Relaxed structures from a DFT study of the reaction GeH4(g) → GeH3* + H* (dissociative adsorption) at two neighbouring top atoms (bare Si and bare Si) on otherwise H-covered 4H-SiC(0001)

They can include metastable forms and reference structures, such as a clean host or a free molecule. Learned potentials proposed many of the starting structures, and made any amorphous part.

A slab (C48GeH26Si48), relaxed in r2SCAN+rVV10 with the first 36 atoms held:
123
Lattice="10.6518 0 0 -5.3259 9.2247 0 0 0 25" pbc="T T F"
H 1.775 0 6
H 7.101 0 6
H -0.888 1.538 6
H 4.438 1.538 6
H 1.775 3.075 6
H 7.101 3.075 6
H -0.888 4.612 6
H 4.438 4.612 6
H -3.551 6.15 6
H 1.775 6.15 6
H -0.888 7.687 6
H 4.438 7.687 6
C 1.775 0 7.08
C 7.101 0 7.08
C -0.888 1.538 7.08
C 4.438 1.538 7.08
C 1.775 3.075 7.08
C 7.101 3.075 7.08
C -0.888 4.612 7.08
C 4.438 4.612 7.08
C -3.551 6.15 7.08
C 1.775 6.15 7.08
C -0.888 7.687 7.08
C 4.438 7.687 7.08
Si 3.551 0 7.707
Si 8.877 0 7.707
Si 0.888 1.538 7.707
Si 6.213 1.538 7.707
Si -1.775 3.075 7.707
Si 3.551 3.075 7.707
Si 0.888 4.612 7.707
Si 6.213 4.612 7.707
Si -1.775 6.15 7.707
Si 3.551 6.15 7.707
Si -4.438 7.687 7.707
Si 0.888 7.687 7.707
C 3.55 0.001 9.589
C 8.877 0 9.589
C 0.888 1.538 9.59
C 6.213 1.538 9.588
C -1.774 3.075 9.589
C 3.55 3.075 9.59
C 0.888 4.612 9.59
C 6.213 4.612 9.588
C -1.775 6.15 9.588
C 3.55 6.149 9.589
C -4.438 7.688 9.589
C 0.887 7.687 9.588
Si 0.001 0.001 10.223
Si 5.326 0 10.221
Si 2.662 1.538 10.225
Si 7.989 1.538 10.221
Si 0.001 3.075 10.225
Si 5.325 3.075 10.223
Si -2.663 4.612 10.221
Si 2.662 4.612 10.225
Si 0.001 6.149 10.223
Si 5.326 6.15 10.221
Si -2.663 7.687 10.221
Si 2.663 7.687 10.221
C 0.001 0.002 12.114
C 5.326 0 12.11
C 2.662 1.539 12.117
C 7.989 1.538 12.11
C 0.001 3.075 12.117
C 5.324 3.075 12.114
C -2.663 4.613 12.109
C 2.662 4.611 12.117
C 0.001 6.148 12.114
C 5.326 6.15 12.109
C -2.663 7.688 12.109
C 2.663 7.687 12.11
Si 3.551 0 12.738
Si 8.876 0 12.737
Si 0.889 1.54 12.749
Si 6.214 1.538 12.737
Si -1.776 3.075 12.738
Si 3.548 3.075 12.749
Si 0.889 4.61 12.75
Si 6.214 4.613 12.736
Si -1.776 6.151 12.736
Si 3.551 6.15 12.737
Si -4.439 7.687 12.736
Si 0.887 7.688 12.737
C 3.551 -0.001 14.62
C 0.888 1.537 14.641
C 6.216 1.537 14.62
C 3.551 3.076 14.641
C 8.875 3.075 14.62
C 0.887 4.613 14.641
C 6.216 4.613 14.619
C -1.777 6.152 14.619
C 3.551 6.151 14.62
C 0.887 7.69 14.62
C 6.212 7.685 14.619
C 3.549 9.223 14.62
Si 7.101 0 15.239
Si 4.444 1.533 15.241
Si 9.757 1.535 15.241
Si 7.101 3.075 15.239
Si -0.896 4.615 15.241
Si 4.445 4.618 15.241
Si -3.551 6.15 15.238
Si 1.777 6.158 15.241
Si -0.887 7.687 15.239
Si 4.439 7.688 15.239
Si -3.549 9.216 15.241
Si 1.775 3.075 15.295
H 7.102 0 16.731
H 4.459 1.508 16.731
H 9.728 1.535 16.731
H 7.098 3.076 16.73
H -0.928 4.618 16.73
H 4.463 4.644 16.73
H -3.551 6.15 16.73
H 1.79 6.183 16.731
H -0.886 7.685 16.73
H 4.44 7.69 16.73
H -3.535 9.187 16.73
Ge 1.776 3.075 17.714
H 1.103 1.824 18.265
H 3.196 3.119 18.264
H 1.029 4.283 18.264

A slab (C48GeH26Si48), relaxed in r2SCAN+rVV10 with the first 36 atoms held:
123
Lattice="10.6518 0 0 -5.3259 9.2247 0 0 0 25" pbc="T T F"
H 1.775 0 6
H 7.101 0 6
H -0.888 1.538 6
H 4.438 1.538 6
H 1.775 3.075 6
H 7.101 3.075 6
H -0.888 4.612 6
H 4.438 4.612 6
H -3.551 6.15 6
H 1.775 6.15 6
H -0.888 7.687 6
H 4.438 7.687 6
C 1.775 0 7.08
C 7.101 0 7.08
C -0.888 1.538 7.08
C 4.438 1.538 7.08
C 1.775 3.075 7.08
C 7.101 3.075 7.08
C -0.888 4.612 7.08
C 4.438 4.612 7.08
C -3.551 6.15 7.08
C 1.775 6.15 7.08
C -0.888 7.687 7.08
C 4.438 7.687 7.08
Si 3.551 0 7.707
Si 8.877 0 7.707
Si 0.888 1.538 7.707
Si 6.213 1.538 7.707
Si -1.775 3.075 7.707
Si 3.551 3.075 7.707
Si 0.888 4.612 7.707
Si 6.213 4.612 7.707
Si -1.775 6.15 7.707
Si 3.551 6.15 7.707
Si -4.438 7.687 7.707
Si 0.888 7.687 7.707
C 3.55 0.001 9.589
C 8.877 0 9.588
C 0.888 1.538 9.59
C 6.213 1.538 9.588
C -1.774 3.075 9.589
C 3.55 3.075 9.59
C 0.888 4.612 9.59
C 6.213 4.612 9.589
C -1.775 6.15 9.589
C 3.55 6.149 9.589
C -4.438 7.687 9.589
C 0.887 7.687 9.588
Si 0.001 0.001 10.223
Si 5.325 0.001 10.22
Si 2.662 1.538 10.225
Si 7.989 1.538 10.22
Si 0.001 3.075 10.225
Si 5.324 3.075 10.223
Si -2.663 4.612 10.222
Si 2.662 4.612 10.225
Si 0 6.149 10.223
Si 5.326 6.15 10.222
Si -2.663 7.687 10.222
Si 2.663 7.686 10.22
C 0.001 0.002 12.114
C 5.325 0.001 12.108
C 2.662 1.538 12.117
C 7.99 1.538 12.108
C 0.001 3.075 12.117
C 5.323 3.076 12.114
C -2.663 4.612 12.111
C 2.662 4.611 12.117
C 0.001 6.148 12.114
C 5.326 6.15 12.111
C -2.663 7.688 12.111
C 2.662 7.686 12.108
Si 3.55 0 12.739
Si 0.888 1.54 12.75
Si 6.215 1.538 12.733
Si -1.775 3.075 12.739
Si 3.548 3.074 12.749
Si 0.889 4.611 12.75
Si 6.213 4.613 12.738
Si -1.775 6.15 12.738
Si 3.55 6.15 12.739
Si -4.438 7.687 12.737
Si 0.886 7.689 12.733
Si 3.55 9.223 12.733
C 3.55 0 14.625
C 0.885 1.538 14.641
C 6.219 1.538 14.613
C -1.775 3.075 14.625
C 3.551 3.073 14.641
C 0.889 4.614 14.641
C 6.215 4.613 14.621
C 3.551 6.15 14.625
C -1.776 6.151 14.621
C 0.884 7.692 14.613
C 6.213 7.686 14.621
C 3.548 9.22 14.613
Si 7.101 0 15.233
Si 4.45 1.532 15.239
Si 9.753 1.53 15.24
Si 7.101 3.074 15.239
Si -0.892 4.616 15.244
Si 4.443 4.615 15.244
Si -3.551 6.15 15.24
Si 1.774 6.163 15.24
Si -0.887 7.687 15.239
Si 4.438 7.688 15.239
Si -3.551 9.22 15.244
Si 1.775 3.075 15.296
H 7.101 0 16.725
H 4.494 1.512 16.725
H 9.714 1.502 16.726
H 7.095 3.071 16.73
H -0.907 4.627 16.734
H 4.461 4.622 16.734
H -3.551 6.15 16.731
H 1.769 6.211 16.726
H -0.881 7.685 16.73
H 4.438 7.695 16.73
H -3.553 9.201 16.734
Ge 1.776 3.075 17.714
H 2.754 2.049 18.269
H 0.398 2.741 18.268
H 2.176 4.436 18.267
